Within r2SCAN meta-GGA, Zr_{Al} in AlAs is found to have a distance from the Zr atom to its nearest neighbour, As (charge +1) of 2.59 Å, a displacement of the Zr atom from the lattice site (charge +1) of 0.12 Å, a distance from the Zr atom to its nearest neighbour, As (charge 0) of 2.59 Å and a displacement of the Zr atom from the lattice site (charge 0) of 0.10 Å. Zr_{Ga} in AsGa was studied in DD-RSH-CAM, where its distance from the Zr atom to its nearest neighbour, As (charge +1) equals 2.57 Å and its displacement of the Zr atom from the lattice site (charge +1) equals 0.18 Å.